compound & space group & case & theory & remark & result \\
\hline
Pt2Si & I4/mmm, #139 & free-standing 0.61 nm thick (112) film, number of atomic layers N = 3 & DFT-r2SCAN & - & N(E_F) 0.215 states/(eV atom) \\
surface reaction MoO2I2_ads → MoOI2_ads + O_ads on Mo(321) with 5.4 × 10¹⁴ cm⁻² of preadsorbed Si & - & 1.11 nm² surface supercell & harmonic transition-state theory on rev-vdW-DF2 & this method missed its lab check on clean surfaces' barriers; it may split as it lands; may be too fast, as any rise to the separated fragments isn't counted & log10 of the forward rate coefficient in s⁻¹ at 200 °C 9.2; log10 of the forward rate coefficient in s⁻¹ at 300 °C 9.8; log10 of the forward rate coefficient in s⁻¹ at 400 °C 10.3 \\
H/Ge(100)-(2×1) at 1 ML coverage (one H on each dimerized Ge) & - & band of the C-C stretch of CH3 bonded to C (mixed with the rock of CH3 bonded to C; N-C stretch of CH2 bonded to C and N; the lower in wavenumber of 2 such; 3 modes per cell) at the reacting site after the step Ge-H* + Hf(NEtMe)4 → Ge-Hf(NEtMe)3* + HNEtMe, 1.3 nm² supercell & DFT-PBEsol & the product may have lower forms & intensity-weighted band centre (harmonic) 878 1/cm \\
hexagonal La2O3 & P-3m1, #164 & Sn_La defect, μ_tot(q = +1) = 0 μB, μ_tot(q = 0) = 1 μB, q = +1 in a metastable atomic configuration & HISS & one charge is never the lowest (negative U); the host also self-traps holes; such values missed their lab check & full width at half maximum of the emission band at 0 K for hole capture at charge 0 0.50 eV \\
titanium-doped HfO2 in the polar Pca2_1 phase, Ti on 6.25% of cation sites & - & (001) epitaxial film, biaxial strain of +1%, alloy modelled by one Hf30Ti2O64 SQS, spatially uniform switching via a tetragonal structure & DFT-PBEsol & not checked against measurements; the tetragonal structure is no minimum here, so the path may pass by others & end-point energy difference of the switching path (final minus initial) at fixed dopant arrangement 2.0 meV per formula unit; spontaneous polarisation along c, taken as half the switched charge 50.1 μC cm⁻² \\
HfZrO4 & Pc, #7 & Sc_Hf-Sc_Hf associate, atomically ordered alloy, global-minimum geometry for each charge state q & DFT-HSE06 & not checked against measurements & P_min (q = 0), lowest principal value of the elastic dipole tensor P_ij (P > 0 for expansion) -1.8 eV; intermediate principal elastic dipole component, charge 0 (sign convention: positive = expansive) 6.7 eV; P_1 in the 0 charge state (elastic dipole principal values ordered P_1 ≥ P_2 ≥ P_3, positive for dilatation of the crystal) 10.2 eV \\
reactant complex of the gas-phase ligand exchange ScCp2Cl + SiH3N(CH3)2 → Sc(N(CH3)2)Cp2 + SiH3Cl & - & singlet state & PW6B95-D3(BJ)//ωB97X-D3(BJ) & not checked against measurements & H(298 K) − ΣH(free reactants, 298 K) -67.6 kJ/mol \\
bare AlN(10-10) slab & - & etch step *AlCl + Cl2(g) → *AlCl-Cl + Cl (on 1 Al), where Cl is shared with Al (Cl2 splitting its Cl-Cl bond; once the site has reacted with 1 Cl2), 0.93 nm² supercell & r²SCAN+rVV10 & the product is barely a minimum & vibrational zero-point correction to the product energy with respect to the infinitely separated reactants 0.02 eV \\
H transfer to the surface (Si3H8* → SiH3SiHSiH3* + H*) on the Si-terminated Mo3Si(110) slab with a preadsorbed Br layer of 7.4 atoms nm⁻² & - & 1.35 nm² surface supercell & rev-vdW-DF2 & this method missed its lab check on clean surfaces' barriers; it may split as it lands; the saddle has no imaginary mode on a rigid slab & E_a from the adsorbed reactant 0.97 eV \\
Si2CN4 & Aea2, #41 & Mo_Si defect & r²SCAN with HSE06 band edges & less sure for a partly filled d or f shell; the carriers may be the host's own; a charge may not be stable; the host's gap may be too narrow & charge-state transition level (2−/1−) referenced to the VBM 4.86 eV; charge-state transition level (2−/1−) under the CBM 0.91 eV \\
adsorbed I atom on the mixed Co–Si termination of CoSi(100) in the presence of preadsorbed Cl (8.5 atoms nm⁻²) & - & 1.17 nm² surface supercell & rev-vdW-DF2 & this method missed its lab check on clean surfaces; the surface itself rearranges; the layer rearranges into a higher form than its reference, and a lower one may exist & adsorption energy, with more negative values meaning stronger binding -1.18 eV; change in E_ads with respect to the pristine surface (positive = less strongly bound) 1.53 eV \\
O vacancy in the near-interface region of crystalline monoclinic ZrO2(001) on amorphous SiO2 & - & 2-coordinated site (all Si) in amorphous SiO2, 6.2 Å away from interface 2 & DFT-HSE06 & one site in one model & integrated spin density in charge state +2 0.00 Bohr magnetons; nearest Si–Si spacing across the vacancy for q = +2 4.43 Å \\
the aqueous equilibrium [As(C2H4NO2)(OH)5]⁻ ⇌ [AsO3(C2H4NO2)]²⁻ + 2 H2O + H⁺ & - & ligand, in any protonation state: glycinate & PBE0-D3(BJ)/SMD//B3LYP-D4 with 12 explicit outer waters & the same calculation in ωB97M-V/SMD missed its lab check; the method's mean absolute error on like measurements is 2.2 log units & pKa value at 25 °C 4.5 \\
Si(100)-2×1 fully terminated by H–Si–Si–H dimers & - & reaction Si-H* + Ta(OEt)5 → Si-Ta(OEt)4* + EtOH (ligand exchange on a hydrogen-ended surface), 1.18 nm² surface cell & r²SCAN+rVV10 & - & zero-point energy correction to the adsorption energy before reaction 0.00 eV; vibrational zero-point energy of the separated products relative to the separated reactants 0.08 eV \\
adsorbed HBr on fluorinated monoclinic-phase ZrO2(001) with a bridging F density of 7.5 nm⁻² & - & coverage 0.93 per nm², reacted: split into Br (on Zr) and H (on O), 1 Br-H bond opened & HSE06-D3//r²SCAN+rVV10 & not checked against measurements; other products may be lower & E_ads for reactive adsorption from the gas phase (negative if exothermic) -1.42 eV \\
beta-Ga2O3 & - & Cl_O-Ca_Ga associate, charge +1, spin 1/2, on the O site with 3 Ga at a mean 1.91 Å and the Ga site with 6 O at a mean 2.00 Å, about C1 symmetry, nucleus: Ga with 4 O at 1.83 to 1.87 Å, 4.32 Å from the atom with the most spin & DFT-HSE06 & the isotropic part lacks core polarization & ⁶⁹Ga A-tensor eigenvalue of least magnitude -2.51 MHz; ⁶⁹Ga principal hyperfine coupling constant (second largest in magnitude) -6.60 MHz; gallium-69 hyperfine parameter along the principal axis of strongest coupling -7.10 MHz \\